First-principles data

At the DFT (LDA) level, BrClH2K4 [P2/m] (+3% equibiaxial strain in (001)) shows a computed lowest direct band-gap energy E_dir of 3.227 eV.